Calculated properties

non-crystalline In–Ga–Zn oxide with [In]:[Ga]:[Zn] = 3:1:1, O atom (bonded to 3 In and 1 Ga; 3.35 Å from the defect) at an O vacancy (charge 0; the missing O was bonded to 2 In and 1 Zn; nearest metals In at 1.7 Å, Zn at 1.8 Å, In at 1.9 Å, In at 3.3 Å and Zn at 3.3 Å) by HSE06 on r2SCAN geometries (remark: such values missed their lab check; a learned potential made the glass; it may ionize in a larger cell; includes a lasting rearrangement of the glass; the sign means little, as η is near 1) → quadrupole coupling C_Q of ¹⁷O -0.95 MHz
RuSi (space group Pm3̄m), substitutional tungsten on the ruthenium site (W_Ru) by PBEsol + defect scattering theory (remark: not checked against measurements; may not be converged with the cell's size) → residual resistivity in the dilute limit 5.76 μΩ cm per at.%
(Ca, Sn)-codoped w-GaN with Ca on 8.33% and Sn on 8.33% of cation sites, fully relaxed, single Ga₄₀Ca₄Sn₄N₄₈ SQS by HSE06 (remark: the same calculation in r2SCAN+rVV10 missed its lab check) → optical permittivity perpendicular to c 5.29, optical permittivity along c 5.42
ScOs₂ (space group P6₃/mmc) by PBEsol (remark: not checked against measurements) → ballistic conductance per area (across the (0001) plane) 0.987 ×10¹⁵ S/m², ballistic conductance per area (across the (10-10) plane) 0.501 ×10¹⁵ S/m², ballistic conductance per area (across the (11-20) plane) 0.509 ×10¹⁵ S/m², ballistic conductance per area (across the (10-11) plane) 0.704 ×10¹⁵ S/m², ballistic conductance per area (mean over all planes) 0.729 ×10¹⁵ S/m²